Calculated properties

| compound | symmetry | method | result |
|---|---|---|---|
| B2GaRh5Ti2 | P4/mbm | r²SCAN | ρλ along the worst axis 85.6 ×10⁻¹⁶ Ω m² |
| Ag3Sn4 | C2/m | r²SCAN | ρλ along the worst axis 12.3 ×10⁻¹⁶ Ω m² |
| CRu2SiY | Cmcm | r²SCAN | ρλ along the worst axis 23.5 ×10⁻¹⁶ Ω m² |
| Ba3Bi6Ce2Th | C2/m | r2SCAN+rVV10 | ρλ along the worst axis 165 ×10⁻¹⁶ Ω m² |
| As2CaZr | R3m | r²SCAN | ρλ along the worst axis 61.0 ×10⁻¹⁶ Ω m² |
| Al2AsY5 | I4/mcm | r²SCAN | ρλ along the worst axis 39.0 ×10⁻¹⁶ Ω m² |
| Si4Tb2Ti3 | P41212 | r²SCAN | ρλ along the worst axis 53.8 ×10⁻¹⁶ Ω m²; charge-current spin polarization Pj 5 % |
| TiNi12Ga3 | P4/mmm | r²SCAN | ρλ along the worst axis 28.1 ×10⁻¹⁶ Ω m²; charge-current spin polarization Pj 5 % |
| Fe2Mn | I4/mmm | r²SCAN | ρλ along the worst axis 75.4 ×10⁻¹⁶ Ω m² |
| Sc4Bi2AsTe | P2/m | r2SCAN+rVV10 | ρλ along the worst axis 26.2 ×10⁻¹⁶ Ω m² |
| NSnTi6 | R-3m | r²SCAN | ρλ along the worst axis 33.9 ×10⁻¹⁶ Ω m² |
| Pt4CuSn | C2/m | r²SCAN | ρλ along the worst axis 11.6 ×10⁻¹⁶ Ω m² |
| As2CV4 | Pbam | r²SCAN | ρλ along the worst axis 55.0 ×10⁻¹⁶ Ω m² |
| MnNiP6 | C2/m | r²SCAN | ρλ along the worst axis 65.9 ×10⁻¹⁶ Ω m²; charge-current spin polarization Pj -68 % |
| Ta2RuB2 | P4/mnc | r²SCAN | ρλ along the worst axis 19.5 ×10⁻¹⁶ Ω m² |
| Ba3Ga2Zn3 | Cmcm | r²SCAN | ρλ along the worst axis 65.7 ×10⁻¹⁶ Ω m² |
| Ba4PtSn | C2/c | r²SCAN | ρλ along the worst axis 80.2 ×10⁻¹⁶ Ω m²; charge-current spin polarization Pj -17 % |
| B2OsSc | Pnma | r²SCAN | ρλ along the worst axis 33.9 ×10⁻¹⁶ Ω m² |
| HfNi9Sn2 | P4/mmm | r²SCAN | ρλ along the worst axis 36.3 ×10⁻¹⁶ Ω m² |
| Ge4Ni3PtY2 | P-4m2 | r²SCAN | ρλ along the worst axis 19.1 ×10⁻¹⁶ Ω m²; charge-current spin polarization Pj 15 % |
| YHgTc2O8 | P-3m1 | r2SCAN+rVV10 | ρλ along the worst axis 135 ×10⁻¹⁶ Ω m²; charge-current spin polarization Pj 99 % |
| GePt5Sb | P4/mmm | r²SCAN | ρλ along the worst axis 22.0 ×10⁻¹⁶ Ω m² |
| AuTh2 | I4/mcm | r²SCAN | ρλ along the worst axis 14.7 ×10⁻¹⁶ Ω m² |
| CoTiZr | Imma | r²SCAN | ρλ along the worst axis 16.2 ×10⁻¹⁶ Ω m² |
| LaAu3Al2 | Cmcm | r²SCAN | ρλ along the worst axis 27.2 ×10⁻¹⁶ Ω m² |
| La4RuPd3 | Pmm2 | r²SCAN | ρλ along the worst axis 22.7 ×10⁻¹⁶ Ω m² |
| C40 Si2Ti | P6222 | r²SCAN | ρλ along the worst axis 16.4 ×10⁻¹⁶ Ω m² |
| Co2La2Si | C2/c | r²SCAN | ρλ along the worst axis 82.5 ×10⁻¹⁶ Ω m² |
| CoIn3Ti4 | P4/mmm | r²SCAN | ρλ along the worst axis 35.9 ×10⁻¹⁶ Ω m²; charge-current spin polarization Pj 0.0 % |
| PtSrZn2 | Pnma | r²SCAN | ρλ along the worst axis 33.0 ×10⁻¹⁶ Ω m² |
| Ca5LaMg4 | P4/mmm | r²SCAN | ρλ along the worst axis 54.8 ×10⁻¹⁶ Ω m² |
| Fe3Ni4 | I4/mmm | r²SCAN | ρλ along the worst axis 12.6 ×10⁻¹⁶ Ω m²; charge-current spin polarization Pj 80 % |